* Cu2Ca3O5 (space group Immm), O-site F (site 3 of 3), 10% F-doped: LDA (remark: doubtful: the average over energy may be far from the value at the Fermi level itself, and can even change the other way) DOS within ~0.4 eV of EF 0.177 states/eV per atom
* ordered IrGa0.2Al0.8 (space group P4/mmm), neutral Ir-on-Al antisite defect (site 2 of 2), supercell size: 40 atoms: LDA DOS within ~0.4 eV of EF 0.440 states/eV per atom
* Sn3RhIr2Mg3 (space group P-62m), neutral Rh-on-Ir antisite defect, supercell size: 27 atoms: optPBE-vdW DOS within ~0.4 eV of EF 0.485 states/eV per atom
* Al10Cu2Pt3 (space group C2/m), neutral Cu vacancy, supercell size: 45 atoms: HSE06 DOS within ~0.4 eV of EF 0.308 states/eV per atom
* WSi2C3 (space group P3m1), C-site B (next to 4 Si), substitution level 1/12: BEEF-vdW DOS within ~0.4 eV of EF 0.292 states/eV per atom
* MgLa7 (space group Fm-3m), neutral La vacancy (next to 12 La), 32-atom cell: r²SCAN DOS within ~0.4 eV of EF 1.292 states/eV per atom
* V2WMoS8 (space group P-6m2), neutral Mo-on-V antisite, 36-atom cell: r2SCAN+D3(BJ)-ATM DOS within ~0.4 eV of EF 0.201 states/eV per atom, DOS spin polarization near EF -45.83 %, net spin magnetic moment per cell 4.436 μB, largest single-site spin moment (m_max) 0.955 μB
* PdTa (space group P4/nmm), Pd-site Be, substitution level 1/16: r2SCAN+SOC DOS within ~0.4 eV of EF 0.592 states/eV per atom
* Ba2Mg3Si4 (space group P-1): HSE06 DOS within ~0.4 eV of EF 0.212 states/eV per atom
* La6RuNi4Al3Sn (space group P-6m2), neutral Ru-on-Al antisite, 30-atom cell: SG4 (remark: doubtful: the average over energy may be far from the value at the Fermi level itself, and can even change the other way) DOS within ~0.4 eV of EF 0.860 states/eV per atom
* AlZn2Ag9 (space group P4/mmm), neutral Ag-on-Zn antisite defect, supercell size: 24 atoms: r²SCAN DOS within ~0.4 eV of EF 0.268 states/eV per atom
* IrCr3 (space group Pm-3n), Ir-site Cd, substitution level 1/8: r2SCAN+rVV10+SOC DOS within ~0.4 eV of EF 1.212 states/eV per atom
* Y5Sb3 (space group P63/mcm), Sb-site As, substitution level 1/12: HSE03 DOS within ~0.4 eV of EF 0.664 states/eV per atom
* PtNbSi (space group Pnma), Pt-site Fe, substitution level 1/8: HSE06 DOS within ~0.4 eV of EF 0.372 states/eV per atom
* Zn3La4Si5 (space group P-6m2), Zn-site Cu (site 1 of 2), substitution level 1/9: r²SCAN DOS within ~0.4 eV of EF 0.444 states/eV per atom
* V2TaZrGe2 (space group P4mm), neutral Zr self-interstitial, supercell size: 24 atoms: optB86b-vdW DOS within ~0.4 eV of EF 0.621 states/eV per atom
* Zr2MoWSi2 (space group C2/m): BLYP DOS within ~0.4 eV of EF 0.536 states/eV per atom
* Ni2Pd5Co3 (space group P3m1), Co-site Rh (site 2 of 3), 11.1% Rh-doped: SOGGA DOS within ~0.4 eV of EF 1.267 states/eV per atom, DOS spin polarization near EF -55.29 %, net spin magnetic moment per cell 24.95 μB, largest single-site spin moment (m_max) 1.988 μB
* Mg2YGe2 (space group I4/mmm), La substituting for Y, 1 in 5: GAM DOS within ~0.4 eV of EF 0.424 states/eV per atom
* W2P3 (space group C2/m), P-site Se (site 1 of 3), substitution level 1/18: HSE06 DOS within ~0.4 eV of EF 0.246 states/eV per atom
* MoTaSi2C4 (space group P3m1), Ta-site Nb, substitution level 1/4: PBEsol DOS within ~0.4 eV of EF 0.367 states/eV per atom
* B2 PdAl (space group Pm-3m), Pt substituting for Al, 1 in 16: TM DOS within ~0.4 eV of EF 0.306 states/eV per atom
* V4N3 (space group I4/mmm): BEEF-vdW DOS within ~0.4 eV of EF 0.664 states/eV per atom
* Ir6SrSiAs3 (space group P-6m2): SCAN+rVV10 DOS within ~0.4 eV of EF 0.383 states/eV per atom
* Rh3Pu (space group Pm-3m): r²SCAN DOS within ~0.4 eV of EF 2.438 states/eV per atom
* Sn3AlZr5 (space group P63/mcm), Al-site Si, substitution level 1/4: r2SCAN+SOC DOS within ~0.4 eV of EF 0.611 states/eV per atom
* Ni (space group Fm-3m), W substituting for Ni, 1 in 27: PBEsol+SOC (remark: doubtful) DOS within ~0.4 eV of EF 1.477 states/eV per atom, net spin magnetic moment per cell 11.43 μB
* BaYB12 (space group Fm-3m), La substituting for Ba, 1 in 4: r2SCAN+SOC DOS within ~0.4 eV of EF 0.092 states/eV per atom
* Al3Au2Y3 (space group P31m), Au-site Cd, substitution level 1/6: PBEsol DOS within ~0.4 eV of EF 0.632 states/eV per atom
* RuFeTa6 (space group C2/m): PBEsol DOS within ~0.4 eV of EF 0.709 states/eV per atom
* YFe2GeP (space group I4mm), As substituting for P, 1 in 5: PBEsol DOS within ~0.4 eV of EF 0.703 states/eV per atom
* Al6Ag5InTi4 (space group Fmmm): PBEsol DOS within ~0.4 eV of EF 0.588 states/eV per atom, ΔE_mix vs. Pmmm Ti2Ag3Al3 and Pmmm Ti2In3Al3 -47.4 meV atom⁻¹